Task: estimate the r2SCAN+rVV10//rev-vdW-DF2 result for CH3CNCH3(ads) on the mixed Sc–Si termination of ScSi(010) (unit cell edges c < a < b) (remark: the same calculation in rev-vdW-DF2 missed its lab check; the program warned about an electronic state).
Answer: formation energy (against CH4(g), NH3(g) and H2(g)) 2.67 eV

Task: estimate the ωB97X-D3(BJ) result for RuCl2(CO)3 + SiH2 → Ru(SiH2Cl)Cl(CO)3 (insertion, gas phase).
Answer: reaction entropy at 298 K and 1 bar -157.6 J/(mol K) and zero-point contribution to the reaction enthalpy 17.2 kJ/mol

Task: estimate the harmonic transition-state theory on r2SCAN+rVV10//rev-vdW-DF2 result for O-precovered Ru(0001) (5.9 × 10¹⁴ O cm⁻²): O2* → 2 O* (lateral cell area: 1.02 nm²) (remark: the same calculation in rev-vdW-DF2 missed its lab check on clean surfaces' barriers; any barrier to entering the layer is left out; no saddle, as the path falls straight to the products).
Answer: log10 of the reaction probability per collision from the gas (300 °C, if the layer doesn't block it) 0.0

Q: What does DFT (PBEsol) give for the N site occupied by O in a stack of amorphous HfO2 between two TiN(111) contacts with an extra 5.2 O per nm² (6-fold Ti-coordinated site in the electrode, 3.6 Å from interface 1, 8.6×10¹³ cm⁻²) (remark: one site in one model; the oxide holds a little charge at the Fermi level; only its sign was checked against measurements)?
A: The shift of the electron barrier (positive if the effective work function rises) is 0.00 eV.

Task: estimate the r2SCAN+rVV10 result for the polar Pca2₁ phase of HfO2 with 6.25 cat.% Ce (epitaxially strained to the (001) plane of the polar phase at -1% biaxial strain, in its own lowest-energy orientation, single Hf30Ce2O64 SQS).
Answer: mean Bader charge of Ce 2.41 e, mean Bader charge of Hf 2.73 e and mean Bader charge of O -1.35 e

Q: What does r2SCAN meta-GGA give for W_Ga with added H near the a-HfO2/a-InGaZnO4 interface (distance from interface 1 into the amorphous InGaZnO4: 2.8 Å) (remark: one site in one model; shallow levels aren't counted; includes a wider rearrangement of the stack)?
A: The stable charge across the gap of amorphous InGaZnO4 is 4 e.

Q: What does RPBE//rev-vdW-DF2 give for Mo(PF3)6* → Mo(PF3)5* + PF3* on Si-terminated tetragonal MoSi2(112) (remark: the reactant is unbound in this method, so this means little)?
A: The activation barrier from the adsorbed reactant is 1.63 eV.

Task: estimate the r2SCAN+rVV10 result for the reaction Ru(tmm)(CO)3 → Ru(tmm)(CO)2* + CO (Ru(tmm)(CO)3 = tricarbonyl(trimethylenemethane)ruthenium) at a full inhibitor layer of HCOOH (bound by HCOOH + NH2* → CHO2* + NH3; 4.3 per nm²), less one molecule per cell, on a-Si3N4 with an areal density of 4.3 per nm² for NH2 and 4.3 per nm² for NH (slab cell with a surface area of 1.16 nm²) (remark: an unconfirmed saddle; one patch of a glass that a learned potential made; the slab has a lower form).
Answer: reacting Ru-N distance at the transition state 2.84 Å and reacting Ru-C distance at the transition state 2.71 Å

Task: estimate the HSE06 (relaxed in HSE06) result for oxygen interstitial defect in a-In-Ga-O, In/Ga = 2/1 (at a site where it rests at charge 0 as a peroxide ion, with O bonded to Ga at 2.14 Å, In at 2.24 Å, In at 2.44 Å, and O bonded to Ga at 2.05 Å, In at 2.23 Å, In at 2.40 Å, In at 2.63 Å) (remark: a learned potential made the glass; not checked against measurements, and a related check on crystals missed; one site in one model).
Answer: effective correlation energy U -0.44 eV

Task: estimate the r2SCAN+rVV10 result for 2,4-dimethyl-1,3-pentadiene adsorbed on α-cristobalite SiO2(101) with 4.9 single silanols per nm² (adsorbed without dissociation, 0.61/nm²).
Answer: shortest nonbonded distance from adsorbate C to surface H 2.03 Å and largest change in C-C bond length on adsorption 0.011 Å

Q: What does r2SCAN meta-GGA give for a vacant O site near the interface of (001)-oriented monoclinic HfO2 on amorphous SiO2 (2.5 Å into the monoclinic HfO2 from interface 1, total charge 0, reaction: among the atoms of the O vacancy + H2, a step that breaks Hf-H and forms Hf-H and Hf-H) (remark: one path at one site in one model; a more direct path may be much lower; a doubtful saddle; no saddle lies above both ends; not checked against measurements)?
A: The energy of the transition state relative to the neutral site alone and H2 in the gas is 0.18 eV.

Q: What does r2SCAN+rVV10 on rev-vdW-DF2 geometries give for one Ti atom on free-standing pristine monolayer 1H-TaS2 (remark: not checked against measurements; noisy, as this method makes the sheet falsely magnetic)?
A: The barrier to pass through the sheet from where it lands is 3.84 eV.

Task: estimate the r2SCAN meta-GGA result for the bcc W(110) / D022 Al3Ti(112) junction (from bottom to top, 12:3 cell coincidence, strain no more than 1.1%, close-packed rows aligned) (remark: an idealized interface).
Answer: net Bader charge per area of the lower W -7.7 e/nm² and net Bader charge per area of the upper Al3Ti 7.7 e/nm²

Task: estimate the B2GP-PLYP-D3(BJ)//ωB97X-D3(BJ) result for the gas-phase dissociative ionization e⁻ + Ru(EtCp)Et(CO)2 → Ru(EtCp)(CO)2 + C2H5⁺ + 2 e⁻ (remark: not checked against measurements).
Answer: thermochemical threshold energy at 0 K 10.43 eV

Q: What does transition-state theory on RPBE with r2SCAN+rVV10's prefactor give for an individual Cu ad-atom on Cu(111) whose topmost layer has one in four atoms replaced by Au (remark: not checked against measurements; the added element's arrangement is assumed)?
A: The rate per path of hopping in the easiest direction (25 °C) is 5.4e+08 s⁻¹, the rate per path of hopping in the easiest direction (100 °C) is 2.8e+09 s⁻¹, the rate per path of hopping in the easiest direction (250 °C) is 1.8e+10 s⁻¹ and the rate per path of hopping in the easiest direction (400 °C) is 5e+10 s⁻¹.

Q: What does RPBE give for H at an interstitial site in cubic RuAl (ruthenium aluminide) (Pm-3m, #221) (remark: not checked against measurements)?
A: The formation energy relative to that of H's most stable site (extreme Ru-rich limit, where a native defect costs no energy) is 0.00 eV, the formation energy relative to that of H's most stable site (extreme Al-rich limit, where a native defect costs no energy) is 0.00 eV and the formation energy relative to that of H's most stable site (chemical potentials midway between their two extremes) is 0.00 eV.

Task: estimate the RPBE//rev-vdW-DF2 result for C2* → 2 C* on the Si-terminated NiSi2(111) surface (remark: not checked against measurements).
Answer: reaction energy (each species adsorbed separately) 1.64 eV

Task: estimate the r2SCAN+rVV10 result for the etch step (*Si)SiF3 + HF(g) + H2O(g) → *SiH + H2O(g) + SiF4(g) (HF breaking the last Si-Si back bond, with H2O as the proton's relay; once the site has reacted with 2 HF) on H-terminated Si0.5Ge0.5(100)-(2×1) surface with one H per dimer atom (Si site starting with three Si–F bonds (1.58, 1.59, 1.59 Å) and one Si–Si bond (2.33 Å), 1.22 nm² periodic cell) (remark: one random arrangement of the alloy).
Answer: lower bound on the transition state's imaginary frequency 80 cm-1

Q: What does r2SCAN meta-GGA give for the (100) surface plane of tetragonal WSi2 (tungsten disilicide) (I4/mmm, #139) (C11b structure, 16.1 Å slab, with a stepped cut in a cell of 3.21 × 15.60 Å, for the outermost Si atom)?
A: The Bader charge is -0.13 e and the shortest Si-Si distance is 2.513 Å.

Q: What does r2SCAN+rVV10 give for a substrate-free ZrO2 film 8 cation layers thick, cut parallel to the (110) plane of the monoclinic P21/c crystal (with 4 adsorbed H2O per face in a 39 Å² surface unit cell) (remark: not checked against measurements)?
A: The change from the bulk in the spacing between cation layers 1 and 2 (counted from the surface, mean of both faces) is 2.5 %, the change from the bulk in the spacing between cation layers 2 and 3 (counted from the surface, mean of both faces) is -1.5 %, the change from the bulk in the spacing between cation layers 3 and 4 (counted from the surface, mean of both faces) is 1.7 % and the change from the bulk in the spacing between cation layers 4 and 5 (counted from the surface, mean of both faces) is -0.8 %.

Q: What does harmonic transition-state theory on rev-vdW-DF2 give for MoO2Cl* dissociation to MoOCl* + O* at the (321) surface of molybdenum (remark: this method missed its lab check on barriers)?
A: The log10 of the forward rate constant in s⁻¹ (200 °C) is 8.0, the log10 of the forward rate constant in s⁻¹ (300 °C) is 8.8, the log10 of the forward rate constant in s⁻¹ (400 °C) is 9.4 and the log10 of the backward rate constant in s⁻¹ (300 °C, per site at unit coverages) is 5.3.

Task: estimate the transition-state theory on r2SCAN+rVV10 result for Mo/Al(100) (single adatom) (remark: this method missed its lab check on barriers; the adatom is metastable, as it's lower once it enters or rearranges the surface; functionals disagree on its spin; the prefactor is assumed, and may be tenfold off; only a scale, as the barrier is under 3 kT).
Answer: rate per path of exchange with a surface atom (400 °C) 7.2e+11 s⁻¹

Q: What does HSE06 hybrid DFT give for an Al-on-Y substitution in cubic yttrium oxide (Ia-3, #206) (global-minimum configuration found for each charge state) (remark: not checked against measurements)?
A: The relaxation volume (charge +1, Fermi level at the valence band top) is -11.3 Å³ and the relaxation volume (charge +1, Fermi level at the conduction band bottom) is -6.7 Å³.

Task: estimate the PBEsol ΔSCF on r2SCAN geometries result for the Al vacancy paired with a Ge-on-Al substitution in wurtzite aluminum nitride (P63mc, #186) (charge -2, atom: Ge with 4 N at 1.79 to 1.92 Å, part of the defect) (remark: such values missed their lab check).
Answer: core-level Ge 2p binding-energy shift (relative to Ge on Al's site at charge +1) -1.67 eV